DFT results

Task: estimate the MACE-MPA-0 (machine-learned potential) result for TaCd (Cmme) (remark: without LO-TO splitting).
Answer: highest zone-center phonon frequency 132 cm-1

Q: What does SevenNet-l3i5 (machine-learned potential) give for Au12Mg3W (P4/mmm) (remark: without LO-TO splitting)?
A: The highest zone-center phonon frequency is 217 cm-1.

Task: estimate the SevenNet-l3i5 (machine-learned potential) result for Al2BaO8Sn2 (P-3) (remark: without LO-TO splitting).
Answer: highest zone-center phonon frequency 941 cm-1

Task: estimate the PET-MAD-S 1.6 (machine-learned potential) result for AuCu4 (I4/mmm) (remark: without LO-TO splitting).
Answer: highest zone-center phonon frequency 234 cm-1

Task: estimate the SevenNet-0 (machine-learned potential) result for OSiTi3 (Cmcm) (remark: without LO-TO splitting).
Answer: highest zone-center phonon frequency 370 cm-1

Task: estimate the PET-OMAD-S (machine-learned potential) result for ordered In2CS0.5Te0.25Se0.25 (Imm2) (remark: without LO-TO splitting).
Answer: highest zone-center phonon frequency 469 cm-1

Q: What does PBEsol give for CoIrZr2 (P4/mmm) (remark: without LO-TO splitting)?
A: The highest zone-center phonon frequency is 223 cm-1.

Task: estimate the MACE-MPA-0 (machine-learned potential) result for Ir3O8Si (Immm) (remark: without LO-TO splitting).
Answer: highest zone-center phonon frequency 749 cm-1

Task: estimate the PET-MAD-S 1.6 (machine-learned potential) result for CdPt2Sc (P4/mmm) (remark: without LO-TO splitting).
Answer: highest zone-center phonon frequency 214 cm-1

Task: estimate the PET-MAD-S 1.6 (machine-learned potential) result for AuNb6V (Amm2) (remark: without LO-TO splitting).
Answer: highest zone-center phonon frequency 232 cm-1

Q: What does PBEsol give for GeSeS (P4/mbm) (remark: without LO-TO splitting)?
A: The highest zone-center phonon frequency is 466 cm-1.

Q: What does r²SCAN give for F6MoSr (Fm-3m) (remark: without LO-TO splitting)?
A: The highest zone-center phonon frequency is 626 cm-1.